{"formula": "Ra2MgF6", "sg": "I4/mmm", "case": "neutral F vacancy (2-fold site), 45-atom cell", "xc": "r2SCAN", "total spin moment per cell [μ_B]": 1, "maximum spin magnetic moment on a single atom [μ_B]": 0.017}
{"formula": "sodium niobium oxide NaNb3O8", "sg": "Pmmn, no. 59", "case": "N substituting for O (site 4 of 5), 1 of 32 replaced", "xc": "r2SCAN", "total spin moment per cell [μ_B]": 1, "maximum spin magnetic moment on a single atom [μ_B]": 0.695}
{"formula": "D019 Ni3In", "case": "Pt substituting for Ni, 1 of 18 replaced", "xc": "vdW-DF-C09", "remark": "doubtful", "total spin moment per cell [μ_B]": 2.684}
{"formula": "KZn2BO3Br2", "sg": "R32, no. 155", "case": "As substituting for O, 1 of 12 replaced", "xc": "r2SCAN", "total spin moment per cell [μ_B]": 1, "maximum spin magnetic moment on a single atom [μ_B]": 0.247}
{"formula": "fergusonite YNbO4", "sg": "C2/c, no. 15", "case": "Gd substituting for Nb, 1 of 4 replaced", "xc": "TM", "total spin moment per cell [μ_B]": 5, "maximum spin magnetic moment on a single atom [μ_B]": 6.686}
{"formula": "ordered Mg0.5Cd0.25Zn0.25O", "sg": "Pm, no. 6", "case": "Ag substituting for Cd (site 1 of 2), 1 of 4 replaced", "xc": "r2SCAN", "total spin moment per cell [μ_B]": 1, "maximum spin magnetic moment on a single atom [μ_B]": 0.328}
{"formula": "Ga3AlAs4", "sg": "P3m1", "case": "neutral Ga vacancy (site 1 of 6), 48-atom cell", "xc": "PBEsol", "remark": "doubtful: the moment doesn't fit the electron count, so bands are partly filled on this k-mesh", "total spin moment per cell [μ_B]": 0.811, "maximum spin magnetic moment on a single atom [μ_B]": 0.147}
{"formula": "In2Ga4P5As", "sg": "P3m1, no. 156", "case": "Cd substituting for Ga (site 2 of 4), 1 of 16 replaced", "xc": "r2SCAN", "remark": "doubtful", "total spin moment per cell [μ_B]": 0.333, "maximum spin magnetic moment on a single atom [μ_B]": 0.037}
{"formula": "tin titanium oxide Sn2TiO4", "sg": "P4_2/mbc, no. 135", "case": "W substituting for Sn, 1 of 8 replaced", "xc": "AM05", "remark": "doubtful: the moment doesn't fit the electron count, so bands are partly filled on this k-mesh", "total spin moment per cell [μ_B]": 0.653, "maximum spin magnetic moment on a single atom [μ_B]": 0.149}
{"formula": "K4Cu2SbBi", "sg": "Amm2, no. 38", "case": "Se substituting for Sb, 1 of 4 replaced", "xc": "PBEsol", "remark": "doubtful", "total spin moment per cell [μ_B]": 0.230, "maximum spin magnetic moment on a single atom [μ_B]": 0.010}
{"formula": "SnB2O3F2", "sg": "P31m, no. 157", "case": "Al substituting for Sn, 1 of 8 replaced", "xc": "PBEsol", "total spin moment per cell [μ_B]": 1, "maximum spin magnetic moment on a single atom [μ_B]": 0.254}
{"formula": "CuCNS", "sg": "P6_3mc, no. 186", "case": "I substituting for S, 1 of 8 replaced", "xc": "r2SCAN+D3(BJ)-ATM", "total spin moment per cell [μ_B]": 1, "maximum spin magnetic moment on a single atom [μ_B]": 0.383}
{"formula": "monoclinic AlNbO4", "case": "Mn substituting for Al, 1 of 6 replaced", "xc": "r2SCAN+rVV10", "total spin moment per cell [μ_B]": 4, "maximum spin magnetic moment on a single atom [μ_B]": 3.376}
{"formula": "benitoite-type BaSi4O9", "case": "Sb substituting for Si (6-fold site), 1 of 8 replaced", "xc": "PBEsol+D3(BJ)", "total spin moment per cell [μ_B]": 0.985, "maximum spin magnetic moment on a single atom [μ_B]": 0.274}
{"formula": "YVO4", "sg": "I41/amd", "case": "Cr substituting for V, 1 in 8", "xc": "r2SCAN+rVV10", "total spin moment per cell [μ_B]": 1, "maximum spin magnetic moment on a single atom [μ_B]": 0.832}
{"formula": "thallium gallium fluoride TlGaF6", "sg": "R-3, no. 148", "case": "Hg substituting for Tl, 1 of 4 replaced", "xc": "LDA", "total spin moment per cell [μ_B]": 1, "maximum spin magnetic moment on a single atom [μ_B]": 0.288}
{"formula": "lithium chromium chloride Li2CrCl4", "sg": "C2/c, no. 15", "case": "Cd substituting for Li (6-fold site), 1 of 8 replaced", "xc": "r2SCAN", "remark": "not the ground state", "total spin moment per cell [μ_B]": 17, "maximum spin magnetic moment on a single atom [μ_B]": 3.867}
{"formula": "bismuth oxide BiO2", "sg": "P-1, no. 2", "case": "Ru substituting for Bi (6-fold site), 1 of 12 replaced", "xc": "r2SCAN+D3(BJ)", "total spin moment per cell [μ_B]": 3, "maximum spin magnetic moment on a single atom [μ_B]": 1.681}
{"formula": "lithium lanthanum iron oxide LiLa2FeO6", "sg": "R-3, no. 148", "case": "Cr substituting for Fe, 1 of 4 replaced", "xc": "PBEsol", "remark": "not the ground state; doubtful", "total spin moment per cell [μ_B]": 8, "maximum spin magnetic moment on a single atom [μ_B]": 2.137}
{"formula": "K3Ag3Os3I2Cl16", "sg": "P1", "case": "close pair", "xc": "PBEsol", "total spin moment per cell [μ_B]": 6, "maximum spin magnetic moment on a single atom [μ_B]": 1.113, "E_int of the pair (< 0 for attraction) [eV]": -0.093}
{"formula": "LiNbO3-type ZnTiO3", "sg": "R3c", "case": "Zr substituting for Zn, 1 in 8", "xc": "r2SCAN", "remark": "doubtful: two programs disagree under PBEsol", "total spin moment per cell [μ_B]": 2, "maximum spin magnetic moment on a single atom [μ_B]": 0.308}
{"formula": "barium osmium bismuth oxide BaOsBiO6", "sg": "P312, no. 149", "case": "neutral Cu in an interstitial position, 27 atoms per supercell", "xc": "HISS", "total spin moment per cell [μ_B]": 4, "maximum spin magnetic moment on a single atom [μ_B]": 0.974}
{"formula": "lithium copper chloride Li4CuCl5", "sg": "R3m, no. 160", "case": "neutral vacancy on the Cl sublattice (site 4 of 5), 40 atoms per supercell", "xc": "r2SCAN", "total spin moment per cell [μ_B]": 1, "maximum spin magnetic moment on a single atom [μ_B]": 0.040}
{"formula": "cubic diamond (C)", "case": "substitutional Be dopant, 1 of 54 replaced", "xc": "mBJ", "remark": "doubtful", "total spin moment per cell [μ_B]": 2}
{"formula": "HfSn2SiO8", "sg": "I-4m2, no. 119", "case": "neutral vacancy on the Si sublattice, 48 atoms per supercell", "xc": "r2SCAN", "total spin moment per cell [μ_B]": 4, "maximum spin magnetic moment on a single atom [μ_B]": 0.741}
{"formula": "wolframite-type MgWO4", "sg": "P2/c, no. 13", "case": "Re substituting for Mg, 1 of 4 replaced", "xc": "r2SCAN", "total spin moment per cell [μ_B]": 1}
{"formula": "cesium lithium antimonide CsLi2Sb", "sg": "Pmmn, no. 59", "case": "neutral vacancy on the Sb sublattice, 32 atoms per supercell", "xc": "r2SCAN", "total spin moment per cell [μ_B]": 1, "maximum spin magnetic moment on a single atom [μ_B]": 0.035}
{"formula": "MgV2O2F8", "case": "neutral vacancy on the vanadium sublattice in a sheet, 26 atoms per supercell", "xc": "r2SCAN", "total spin moment per cell [μ_B]": 1, "maximum spin magnetic moment on a single atom [μ_B]": 0.499}
{"formula": "kyanite (Al2SiO5)", "case": "Fe substituting for Si (site 2 of 2), 1 of 4 replaced", "xc": "PBEsol", "total spin moment per cell [μ_B]": 4, "maximum spin magnetic moment on a single atom [μ_B]": 3.069}
{"formula": "Fr2KYBr6", "sg": "Fm-3m", "case": "neutral Y-on-K antisite, 40-atom cell", "xc": "SOGGA", "remark": "doubtful: the moment doesn't fit the electron count, so bands are partly filled on this k-mesh", "total spin moment per cell [μ_B]": 1.755, "maximum spin magnetic moment on a single atom [μ_B]": 0.574}
{"formula": "beta-V2O5", "sg": "P21/m", "case": "Se substituting for V (4-fold site), 1 in 8", "xc": "r2SCAN+D3(BJ)-ATM", "total spin moment per cell [μ_B]": 1, "maximum spin magnetic moment on a single atom [μ_B]": 0.123}
{"formula": "GeAl2O4", "sg": "Ama2, no. 40", "case": "Si substituting for Al, 1 of 12 replaced", "xc": "PBEsol", "total spin moment per cell [μ_B]": 1, "maximum spin magnetic moment on a single atom [μ_B]": 0.175}